With PET-MAD-S 1.6 (machine-learned potential), we obtain for Sn5GeSiC3 (space group Cm) a Voigt–Reuss–Hill shear modulus of 48.13 GPa, a Young's modulus (Voigt–Reuss–Hill average) of 122.1 GPa, a maximum zone-centre vibrational frequency of the computational cell of 588.5 cm⁻¹, a ΔE_mix vs. Imm2 Sn5GeSi4 and Imm2 Sn5GeC4 of 82.91 meV/atom, a Hill-averaged Poisson ratio of 0.269 and a Vickers hardness (empirical model) of 7.267 GPa.

Calculations on Be6S5O (space group No. 157) with PBEsol yield an ε_s of 7.9.

Calculations on Ti4NbC4 (space group No. 87) with r²SCAN yield a formation energy of -0.94 eV per atom.

Calculations on ordered Hf0.5Zr0.5S2 (space group No. 10) with r2SCAN+D3(BJ) (remark: without LO-TO splitting) yield a top zone-centre optical mode of 345 cm⁻¹.